Calculated properties

[GGA-PBEsol] MgSnSi2O7 [C2]: V/N = 11.4 Å^3/atom
[GGA-PBEsol] WMo [Amm2], under uniaxial strain of +1.5% in the [010] direction: longest W–X distance (X = first-shell neighbor) = 2.732 Å, mean lateral strain ε_lat = -0.389 %
[LDA] MgSn₂O₄ [C2/m]: formation energy from the elements = -2.05 eV per atom
[GGA-PBE] Ba₂ZrSnO₆ [Fm-3m]: formation energy from the elements = -2.81 eV per atom
[r²SCAN] In₃Ga₂AlP₆ [Cm]: electron band mass = 0.22 m0
[PBE0] wurtzite BeTe [P63mc]: calculated smallest direct gap = 4.164 eV; vs experimental value: BeTe (zinc blende, F-43m): smallest direct gap = 4.1 eV (300 K, optical reflection)
[GGA-PBEsol] Al₂InN₃ [C2/m]: V/N = 9.9 Å^3/atom
[PET-OMat-S (machine-learned potential)] Pd2Zn3 [P4/mmm]: formation energy from the elements = -0.45 eV per atom
[EAM (force field)] Fe₂Co₃Pd₃ [Pmmm] (remark: without LO-TO splitting): ω_max(Γ) = 260 1/cm
[GGA-PBEsol] MgMnTe₂ [P3m1]: formation energy from the elements = -0.34 eV per atom
[r²SCAN] Ag2CuSb [Pmn21]: electronic DOS in a window of about ±0.2 eV centered on the Fermi energy = 0.216 states/eV per atom
[PET-MAD-S 1.6 (machine-learned potential)] Ge₃SSeTe [Cm]: formation energy from the elements = -0.12 eV per atom
[GGA-PBE] Al₂AsSb [P-4m2]: lowest optical-branch frequency at the BZ center (negative for an imaginary mode) = 69.19 1/cm
[GGA-PBEsol] WC-type TaC [P-6m2]: Fermi-level density of states = 0.804 states/eV per atom, mean Fermi velocity ⟨v_F⟩ = 3.866 10⁵ m/s
[GGA-PBEsol] SnPbGe₂ [Pmm2]: V/N = 30.0 Å^3/atom
[PBE+D3(BJ)] Al₂SeS [P-6m2]: reciprocal of the direction-averaged inverse hole effective mass = 0.516 m0